First-principles data

With DFT (r2SCAN), we obtain for VMn4B3 (I4/mcm) an E_f of -0.37 eV/atom.
Calculations on Na21CaZr12O35(NO2) (Cm) with hybrid DFT (HSE06) yield a crystal density of 4.01 g/cm³ and a decomposition energy (negative if stable) of 48 meV per atom.
Calculations on antimony arsenide (SbAs) (Pbam) with r²SCAN+rVV10 yield a K_0 of 28 GPa.
Calculations on Rb3Li(BF4)4 (Pm) with DFT (r2SCAN) yield an average volume per atom of 14.8 Å^3/atom.
Calculations on Fe4O5 (Cmcm) with r²SCAN+U yield a largest local moment of 3.96 μB, a spontaneous magnetization of 0.00 T and a ferromagnetic stabilization energy relative to the lowest competing magnetic order of -86 meV per magnetic atom.
With r²SCAN+U, we obtain for FePtInO5 (P-1) an average volume per atom of 12.5 Å^3/atom.
With r²SCAN+rVV10, we obtain for Ag2BiGeO5 (P-1) a crystal density of 7.98 g/cm³, a decomposition energy (negative if stable) of 28 meV per atom and a cohesive energy of the solid of 4.09 eV/atom.
Calculations on V2GaN MAX phase with DFT (r2SCAN) yield a largest local moment of 0.81 μB, a spontaneous magnetization of 0.00 T, a magnitude of the spin polarization at the Fermi level of 0.00 % and a ferromagnetic stabilization energy relative to the lowest competing magnetic order of -10.4 meV per magnetic atom.
Calculations on SiTeSe (I41/acd) with r²SCAN+rVV10 yield an average volume per atom of 30.2 Å^3/atom.
With DFT-PBEsol, we obtain for the (01-11) face of Nb4Mn6NiBe (P-3m1) (spin polarization neglected) a γ_surf of 3.42 J/m2.
With r²SCAN+rVV10, we obtain for Hf2TeO6 (P-1) a net spin moment of 0.00 μ_B/atom.
Calculations on AuGeN (P63mc) with DFT (r2SCAN) yield a crystal density of 10.80 g/cm³, a decomposition energy (negative if stable) of 92 meV per atom and a cohesive energy of the solid of 4.03 eV/atom.
Calculations on CsMn2TeF3 (I-4m2) with a test of r²SCAN's magnetic order (no splitting calculated) (remark: not an altermagnet) yield an average altermagnetic spin splitting (HSE06) of 0.000 eV.
With DFT (r2SCAN), we obtain for BaCo2N2 (I4/mcm) a crystal density of 5.73 g/cm³, a decomposition energy (negative if stable) of 36 meV per atom, a cohesive energy of the solid of 4.59 eV/atom and an electronic DOS g(E_F) of 0.21 per eV per atom.
Calculations on SrCrCoPdP3 (Pnnm) with DFT (r2SCAN) yield a largest local moment of 2.39 μB, a spontaneous magnetization of 0.00 T and a magnitude of the spin polarization at the Fermi level of 0.00 %.
Calculations on CrTiN (P4/nmm) with DFT (r2SCAN) yield a crystal density of 5.87 g/cm³, a decomposition energy (negative if stable) of 58 meV per atom, a cohesive energy of the solid of 5.56 eV/atom and an electronic DOS g(E_F) of 0.24 per eV per atom.
Calculations on FeTiAsSe2 (P21/m) with r²SCAN+rVV10 yield a net spin moment of 0.00 μ_B/atom.
With DFT (r2SCAN), we obtain for NiAl3Ge3 (Cmmm) a net spin moment of 0.00 μ_B/atom.
With r²SCAN+U, we obtain for NaFe3Pt2O9 (P63/mcm) an E_f of -1.30 eV/atom.
Calculations on RbBaNbO4 (Pnma) with DFT (r2SCAN) yield a crystal density of 4.67 g/cm³, a decomposition energy (negative if stable) of -5 meV per atom and a cohesive energy of the solid of 5.80 eV/atom.
Calculations on the (211) face of B3AsP2 (Imm2) with r²SCAN+rVV10 yield a γ_surf of 2.19 J/m2.
With r²SCAN+rVV10, we obtain for VMoS4F (P1) an average volume per atom of 18.1 Å^3/atom.
With DFT (r2SCAN), we obtain for the (104) face of CaBe4CN2 (Amm2) a γ_surf of 1.38 J/m2.
Calculations on GaSbS3 (Pnma) with hybrid DFT (HSE06) yield a theoretical minimum direct band gap of 2.23 eV and a theoretical band gap including spin-orbit coupling of 2.04 eV.
Calculations on Zn2MnSnO6 (P-31c) with r²SCAN+U+rVV10 yield an E_f of -1.71 eV/atom.
With DFT (r2SCAN), we obtain for VMo3S8 (P-6m2) a rigidity modulus of 27 GPa and a Young's modulus E of 67 GPa.
Calculations on Ag2ScSbO5 (C2) with r²SCAN+rVV10 yield a theoretical electronic band gap of 1.63 eV.
With DFT (r2SCAN), we obtain for NiPd3S (R-3c) an average volume per atom of 13.7 Å^3/atom.
Calculations on Cs2PtI4Cl2 (C2/m) with hybrid DFT (HSE06) yield a theoretical minimum direct band gap of 1.95 eV.
With DFT (r2SCAN), we obtain for HfTi2O (Cmmm) an average volume per atom of 14.5 Å^3/atom.
With HSE06 fit to orders, we obtain for V3O4 (I41md) (transition: Néel) a T_N^MF (HSE06, energy mapping) of 686 K, a HSE06 Weiss constant from a fit to ordered spin states of -205 K, a magnon bandwidth from HSE06 energy mapping of 201 meV and a spin-wave speed c from a spin model fitted to HSE06 energies of magnetic orderings of 9.9 km s⁻¹.
Calculations on Ca3RhBi3 (Immm) with r²SCAN+rVV10 (remark: the magnetic order is undecided) yield a largest local moment of 0.48 μB, a spontaneous magnetization of 0.03 T, a magnitude of the spin polarization at the Fermi level of 17 % and a ferromagnetic stabilization energy relative to the lowest competing magnetic order of 0.0 meV per magnetic atom.